{"formula": "C6H10O3N2·H2O", "sg": "P1", "xc": "r²SCAN+rVV10", "nearest-neighbour bond length d(H–O) [Å]": 0.98, "nearest-neighbour bond length d(H–N) [Å]": 1.02, "nearest-neighbour bond length d(C–H) [Å]": 1.09, "nearest-neighbour bond length d(C–O) [Å]": 1.24}
{"formula": "GdBi2O4F", "sg": "P4/mmm, no. 123", "xc": "r2SCAN", "antiferromagnetic ordering temperature [K]": 1.3, "magnetic transition temperature from mean-field theory (MFT) [K]": 3.2, "Weiss temperature θW [K]": -5.6, "energy span of the magnon dispersion [meV]": 0.24, "spin-wave velocity vsw (maximum) [km s⁻¹]": 0.089, "spin-wave velocity along the slowest direction [km s⁻¹]": 0.04}
{"formula": "Mg5Sn3", "sg": "Cmmm, no. 65", "xc": "r2SCAN", "density of states at the Fermi level with spin-orbit coupling [per eV per atom]": 0.32}
{"formula": "Y5RhPd4", "sg": "P4/mmm", "xc": "r2SCAN", "ΔHf [eV/atom]": -0.9}
{"formula": "La2RhAuCd4", "sg": "Amm2", "xc": "r2SCAN", "ΔHf [eV/atom]": -0.6}
{"formula": "CsAg2(SeO3)2", "sg": "P-1, no. 2", "xc": "r2SCAN", "electron density-of-states effective mass [m₀]": 6.2, "electron effective density of states (Nc) at 300 K [per cm³]": 3.9e+20, "ΔE to next CB (same spin) [eV]": 3.12, "hole effective mass [m₀]": 1.9, "hole DOS effective mass [m₀]": 5.9, "effective valence band density of states (300 K) [per cm³]": 3.6e+20}
{"formula": "Mg2ZrRh", "sg": "P4mm, no. 99", "xc": "r2SCAN", "real part ε1 of the complex permittivity for 633 nm light": -2.6, "imaginary permittivity ε″ at 633 nm": 18}
{"formula": "VCrP2", "sg": "P-3m1", "xc": "r2SCAN", "real part ε1 of the complex permittivity for 633 nm light": 2.4, "imaginary permittivity ε″ at 633 nm": 17}
{"formula": "Li2SrGeSe4", "sg": "I-42m", "xc": "r2SCAN", "computed energy gap [eV]": 1.7}
{"formula": "C12H10N4O3", "sg": "P-1, no. 2", "xc": "HSE06", "computed direct band gap [eV]": 2.86, "computed Eg^SOC [eV]": 2.73}
{"formula": "Pd4In3Ga", "sg": "P4/mmm", "xc": "r2SCAN", "nearest-neighbour bond length d(Pd–Ga) [Å]": 2.66, "nearest-neighbour bond length d(Pd–In) [Å]": 2.82}
{"formula": "Pd2Cu3Zn4", "sg": "C2/m, no. 12", "xc": "r2SCAN", "absorption cross section per unit volume of a small sphere in water from 400 to 700 nm [μm²/μm³]": 30, "absorption cross section per unit volume of a small sphere in water from 700 to 1350 nm [μm²/μm³]": 2.1}